First-principles data

At the r²SCANh level, rhombohedral RbBrF2 (R-3m, rhombohedral) shows a computed band gap Eg of 4.4 eV.
At the PBEsol level, Sc2CuGa3 (P3m1) (on the lattice of Sc2AuGa3) shows a D(E) averaged from about 0.2 eV below to about 0.2 eV above EF of 0.271 states/eV per atom, a ħω_p (directional average) of 2.520 eV, an intraband plasma energy for polarisation parallel to the basal plane of 2.847 eV, an intraband plasma energy for polarisation parallel to the c axis of 1.687 eV, a bulk resistivity × MFP, directional mean of 35.96 10⁻¹⁶ Ω m² and a ρ0λ within the basal plane of 28.76 10⁻¹⁶ Ω m².